Mo on V(110) in pseudomorphic registry (coverage of 1 monolayer) was studied in r²SCAN+rVV10 (remark: the slab's magnetism may be an artefact), where its electron work function equals 4.85 eV, its closest film–substrate contact to V, first film layer equals 2.62 angstrom, its first-layer Bader charge per atom equals -0.31 e, its abs(m_s) per atom in the topmost layer, Hirshfeld partitioning equals 0.00 μB and its top-layer d-band center, ε_d − E_F equals -0.05 eV. Within rev-vdW-DF2, an adlayer of atomic Si on Si-terminated hexagonal MoSi2(10-11) (in-plane cell area 1.07 nm²) is found to have a work function at a coverage of 15.0 per nm² of 4.59 eV and a mean Bader charge per adsorbate at 15.0 per nm² of 0.03 e. isolated In atom on substrate-free 1T-TiS2 single layer with a cross-layer S vacancy pair on nearest-neighbour top and bottom sites (adsorption site, 46-atom periodic sheet) was studied in r²SCAN+rVV10, where its adatom-side work function equals 5.51 eV. Within DFT-PBEsol, an isolated [0001] nanowire with a diameter of 0.58 nm, made of hexagonal cobalt metal (Co) (space group P63/mmc, no. 194) (10-atom repeat unit) (remark: this method missed its lab check on elements' work functions) is found to have a Φ of 4.42 eV. an adlayer of NH on Si-terminated PtSi(011) (axes b < a < c) (1.58 nm² cell) was studied in rev-vdW-DF2 (remark: the surface itself rearranges), where its work function at a coverage of 0.6 per nm² equals 4.78 eV, its mean Bader charge per adsorbate at 0.6 per nm² equals -1.42 e, its work function at a coverage of 7.6 per nm² equals 4.47 eV and its mean Bader charge per adsorbate at 7.6 per nm² equals -1.26 e. NO(ads) on Rh(111) (in-plane cell area 1.01 nm²) was studied in rev-vdW-DF2, where its work function at a coverage of 12.9 per nm² equals 6.34 eV, its mean Bader charge per adsorbate at 12.9 per nm² equals -0.36 e, its work function at a coverage of 15.9 per nm² equals 6.51 eV and its mean Bader charge per adsorbate at 15.9 per nm² equals -0.36 e. N(CH3)2 adlayer on the Al/Co-terminated CoAl(110) surface (in-plane cell area 0.91 nm²) was studied in rev-vdW-DF2, where its work function at a coverage of 4.4 per nm² equals 3.30 eV and its mean Bader charge per adsorbate at 4.4 per nm² equals -0.71 e. an adlayer of atomic I on Si-terminated HfSi(210) (axes b < c < a) (1.07 nm² cell) was studied in rev-vdW-DF2 (remark: at best metastable in rev-vdW-DF2), where its work function at a coverage of 8.4 per nm² equals 4.96 eV and its mean Bader charge per adsorbate at 8.4 per nm² equals -0.39 e. An isolated [111] nanowire with a diameter of 1.31 nm, made of cubic gold (Au) (space group Fm-3m, no. 225) (55-atom repeat unit) was studied in RPBE on rescaled r²SCAN geometries (remark: this method missed its lab check on elements' work functions), where its Φ equals 4.92 eV. Within r²SCAN+rVV10, initially bare Al(111), after adsorbing 21.8 H per nm² (0.83 nm² cell) (remark: a rebuilt layer, which a real surface needn't reach; this method missed its lab check on level shifts) is found to have a WF of 4.26 eV and a work function change relative to the unmodified surface of 0.08 eV. Within r²SCAN+rVV10, pseudomorphic Mg on clean TiC(100) (3 ML thick) is found to have an electron work function of 3.83 eV, a closest film–substrate contact to C, first film layer of 2.19 angstrom and an abs(m_s) per atom in the topmost layer, Hirshfeld partitioning of 0.00 μB. Within rev-vdW-DF2, AlF(ads) on Ru(0001) (in-plane cell area 1.02 nm²) (remark: lies above a mixture of thinner and denser layers in rev-vdW-DF2) is found to have a work function at a coverage of 3.9 per nm² of 4.79 eV, a mean Bader charge per adsorbate at 3.9 per nm² of 1.01 e, a work function at a coverage of 5.9 per nm² of 5.45 eV, a mean Bader charge per adsorbate at 5.9 per nm² of 0.98 e, a work function at a coverage of 9.8 per nm² of 4.65 eV and a mean Bader charge per adsorbate at 9.8 per nm² of 0.94 e.